## double perovskite Ba2YTaO6 [Fm-3m], Sn on the Ta site (Sn_{Ta}), site fraction 1/4
WC results
remark: doubtful
net spin moment of the cell: 0.282 μB
largest spin moment on one atom: 0.025 μB

## Sb4Se3Te3 [Pm]
PET-OMAD-S+D3(BJ) (machine-learned potential) results
shear modulus (Hill average): 15.66 GPa
Young's modulus (Hill average): 41.02 GPa
Poisson's ratio (Hill average): 0.310

## Li2Fe2CS [P4mm]
PBEsol results
lattice constant a: 3.501 Å
lattice constant c: 5.382 Å

## Ga4PAs2Sb [Pm], neutral Ga vacancy (next to 3 As and 1 Sb), under -2.4% of biaxial strain in the (001) plane (on the ordered crystal's own axes), 32-atom cell, from the pure elements
PBEsol results
remark: doubtful: it includes the strain energy of another functional's geometry
defect formation energy: 2.7 eV